[SevenNet-l3i5 (machine-learned potential)] PtNi4 (I4/mmm): frequency of the lowest Γ-point optical mode (negative values denote imaginary frequencies) = 90.78 cm^-1
[PET-OMat-S (machine-learned potential)] Fe4Co3Pt2 (Imm2): frequency of the lowest Γ-point optical mode (negative values denote imaginary frequencies) = 92.90 cm^-1
[MACE-MPA-0 (machine-learned potential)] Ag4Cd5Al (P4/mmm): frequency of the lowest Γ-point optical mode (negative values denote imaginary frequencies) = 19.59 cm^-1
[DFT-LDA] half-Heusler TiNiPb: frequency of the lowest Γ-point optical mode (negative values denote imaginary frequencies) = 205.7 cm^-1
[SevenNet-0 (machine-learned potential)] TiNiCu4Al2 (Pmmm) (remark: doubtful: it relaxed to a cell whose proportions differ from the given one's by over 8%): frequency of the lowest Γ-point optical mode (negative values denote imaginary frequencies) = 93.46 cm^-1
[DFT (PBEsol)] CO2 (P6_322): frequency of the lowest Γ-point optical mode (negative values denote imaginary frequencies) = -289.3 cm^-1, mean high-frequency relative permittivity = 3.074, static refractive index n(0) averaged over directions = 1.753, Δn (n_e − n_o) = 0.062 [experiment: CO2 (solid, Pa-3): refractive index 1.41 (at 589 nm)]
[HSE06 hybrid DFT] Hf2BiAs (R-3m): frequency of the lowest Γ-point optical mode (negative values denote imaginary frequencies) = 90.30 cm^-1
[PET-OMat-S (machine-learned potential)] ScFe3B2 (P6/mmm): frequency of the lowest Γ-point optical mode (negative values denote imaginary frequencies) = 159.9 cm^-1
[MACE-MPA-0 (machine-learned potential)] Ba2ZrSnO6 (P4/mmm): frequency of the lowest Γ-point optical mode (negative values denote imaginary frequencies) = 79.60 cm^-1
[MACE-MPA-0 (machine-learned potential)] NaLaIn2Cl6 (R3): frequency of the lowest Γ-point optical mode (negative values denote imaginary frequencies) = 24.26 cm^-1
[PET-OMat-S (machine-learned potential)] Fe2OsB3 (R32): frequency of the lowest Γ-point optical mode (negative values denote imaginary frequencies) = 220.9 cm^-1
[SevenNet-0 (machine-learned potential)] Mn3Co4Pt (P-4m2): frequency of the lowest Γ-point optical mode (negative values denote imaginary frequencies) = 68.40 cm^-1
[SevenNet-0 (machine-learned potential)] MgCu7S5Se3 (P3m1): frequency of the lowest Γ-point optical mode (negative values denote imaginary frequencies) = 18.11 cm^-1
[DFT (PBEsol)] Ag3Cd (Pm-3m): frequency of the lowest Γ-point optical mode (negative values denote imaginary frequencies) = 106.9 cm^-1
[SevenNet-l3i5 (machine-learned potential)] Bi3RuFe2O9 (P-3m1): frequency of the lowest Γ-point optical mode (negative values denote imaginary frequencies) = -187.0 cm^-1
[PET-OMat-S (machine-learned potential)] LaMnP2 (R-3m): frequency of the lowest Γ-point optical mode (negative values denote imaginary frequencies) = 123.3 cm^-1
[PET-OMat-S (machine-learned potential)] Au2NiSn (P4/nmm): frequency of the lowest Γ-point optical mode (negative values denote imaginary frequencies) = 15.85 cm^-1
[PET-MAD-S 1.6+D3(BJ) (machine-learned potential)] C20H14N2S6 (P2_1/c): frequency of the lowest Γ-point optical mode (negative values denote imaginary frequencies) = 26.90 cm^-1
[DFT (PBEsol)] Ag2MgI4 (Cmmm): frequency of the lowest Γ-point optical mode (negative values denote imaginary frequencies) = 12.13 cm^-1
[PET-OMAD-S (machine-learned potential)] Na2Hg2AsP (P-4m2): frequency of the lowest Γ-point optical mode (negative values denote imaginary frequencies) = 41.54 cm^-1
[DFT (PBEsol)] C4H7I2NS2 (Cc), +1.6% axial strain in the [010] direction: frequency of the lowest Γ-point optical mode (negative values denote imaginary frequencies) = 20.47 cm^-1, mean high-frequency relative permittivity = 3.865, static refractive index n(0) averaged over directions = 1.966
[MACE-MPA-0 (machine-learned potential)] Ni2CoAl4 (R-3m) (remark: doubtful: it relaxed to a cell whose proportions differ from the given one's by over 8%): frequency of the lowest Γ-point optical mode (negative values denote imaginary frequencies) = 120.9 cm^-1
[r2SCAN+D3(BJ)] C34H26 (P-1), under 1 GPa: frequency of the lowest Γ-point optical mode (negative values denote imaginary frequencies) = 67.01 cm^-1
[rVV10] C10H6P4O4 (Fmmm): frequency of the lowest Γ-point optical mode (negative values denote imaginary frequencies) = 28.93 cm^-1
[DFT (PBEsol)] Na2H2Te (C2/c): frequency of the lowest Γ-point optical mode (negative values denote imaginary frequencies) = 43.78 cm^-1, mean high-frequency relative permittivity = 4.491, static refractive index n(0) averaged over directions = 2.119
[DFT (PBEsol)] In4GaN5 (I-4): frequency of the lowest Γ-point optical mode (negative values denote imaginary frequencies) = 121.0 cm^-1
[PET-OMat-S (machine-learned potential)] Co2Pd3Fe4 (C2/m): frequency of the lowest Γ-point optical mode (negative values denote imaginary frequencies) = 87.74 cm^-1
[rVV10] C20H20AsF6O4S12 (P-1), under 2 GPa: frequency of the lowest Γ-point optical mode (negative values denote imaginary frequencies) = 41.85 cm^-1
[MACE-MPA-0 (machine-learned potential)] NbVRh6 (P-6m2): frequency of the lowest Γ-point optical mode (negative values denote imaginary frequencies) = 92.96 cm^-1
[HSE06 hybrid DFT] TaV2C2 (Immm): frequency of the lowest Γ-point optical mode (negative values denote imaginary frequencies) = 144.1 cm^-1
[CHGNet 0.3.0 (machine-learned potential)] RbCrSe2O8 (P-3): frequency of the lowest Γ-point optical mode (negative values denote imaginary frequencies) = 49.78 cm^-1
[DFT (PBEsol)] ZrTaNbSb (I4/mmm): frequency of the lowest Γ-point optical mode (negative values denote imaginary frequencies) = 83.04 cm^-1